First-principles data

zinc-blende GaAs (space group F-43m); GGA-PBEsol; K_0: 70 GPa [experimental value: bulk modulus = 75 GPa (cubic)]
cubic sodium iodide (space group Fm-3m, No. 225); GGA-PBEsol; K_0: 17 GPa [experimental value: bulk modulus = 15.1 GPa (piston volume)]
ScCo2Si2 (space group I4/mmm); PET-OMAD-S (machine-learned potential); K_0: 162 GPa
rhombohedral Ge2STe (space group R3m, No. 160), under biaxial strain of +1% in the (0001) plane; rev-vdW-DF2; K_0: 38 GPa
orthorhombic B3PN2 (space group Imm2, No. 44); PET-OMAD-S (machine-learned potential); K_0: 264 GPa
Sr2PdO3 (space group Immm); GGA-PBEsol; K_0: 110 GPa
monoclinic ScAlN2 (space group C2/m, No. 12); DFT-LDA; K_0: 195 GPa
tetragonal Lu2VAsO8 (space group I-4m2, No. 119); GGA-PBEsol; K_0: 146 GPa